First-principles data

compound & symmetry & system & theory & onset energy of strong light absorption (abs. coeff. 10/μm) [eV] & spectral reflectance at 589 nm [%] & n at 589 nm & imaginary refractive index (589 nm) & n at 193 nm & imaginary refractive index (193 nm) & experiment \\
\hline
CsLiO8BrCl & R3m & - & r2SCAN & 5.199 & 6.859 & 1.710 & 0.000 & 1.723 & 0.332 & - \\
rhombohedral S & R-3 & -0.75% biaxial strain in the (11-20) plane & r²SCAN+D3(BJ) & 3.166 & 21.54 & 2.732 & 0.001 & 1.462 & 1.318 & unstrained S (amorphous): refractive index 1.998 (at 589 nm, 298 K) \\
CsKCa2Bi2 & P4mm & - & HSE06 & 2.416 & 25.82 & 3.050 & 0.210 & 0.923 & 1.076 & - \\
La1 Na3 Se3 & R-3 & - & r2SCAN & 3.532 & 15.88 & 2.325 & 0.000 & 1.937 & 1.594 & - \\
N8 Si3 Sn3 & Pm & - & r2SCAN & 3.619 & 15.88 & 2.325 & 0.012 & 2.338 & 0.756 & - \\
Al1 B2 Lu1 O6 & R-3 & +2.4% biaxial strain in the (0001) plane & r2SCAN & 6.780 & 8.230 & 1.805 & 0.000 & 2.224 & 0.028 & - \\
tetragonal CsPbBr$_3$ & - & - & revM11 & 7.577 & 6.571 & 1.689 & 0.000 & 1.940 & 0.000 & - \\
As4 Ge1 S8 & F-43m & at 4.5 GPa & LDA & 1.540 & 39.36 & 4.287 & 0.574 & 1.353 & 2.373 & - \\
Co1 Ni1 Si3 V1 & R3m & +1.5% uniaxial strain along [1-100] & HSE06 & 1.525 & 53.15 & 4.858 & 2.676 & 1.958 & 2.659 & - \\
Kr & P6$_3$/mmc & - & r²SCAN+D3(BJ) & 8.731 & 3.398 & 1.452 & 0.000 & 1.564 & 0.000 & Kr (solid, Fm-3m): refractive index 1.346 (at 546.1 nm, solid at the triple point) \\
Cl2 I2 K2 Mg1 & I4/mmm & at 1.5 GPa & MN12-SX & 6.286 & 8.360 & 1.813 & 0.000 & 2.426 & 0.181 & - \\
As1 Fe1 O6 Sr2 & I4/m & spins ferromagnetic & r2SCAN & 2.260 & 22.32 & 2.766 & 0.244 & 1.725 & 0.393 & - \\
I2 Se1 Sr2 & P-3m1 & - & DD-r²SCANH & 5.428 & 10.12 & 1.933 & 0.000 & 2.380 & 0.661 & - \\
Ga3 N8 Sc5 & C222 & - & PBEsol & 2.301 & 34.40 & 3.823 & 0.224 & 2.583 & 1.966 & - \\
Cd2 Se1 Te3 Zn2 & P-4m2 & - & PBEsol0 & 3.280 & 21.93 & 2.761 & 0.002 & 2.096 & 2.352 & - \\
Cs2 F6 K1 Sb1 & Fm-3m & - & HSE06 & 5.437 & 4.615 & 1.547 & 0.000 & 0.560 & 0.624 & - \\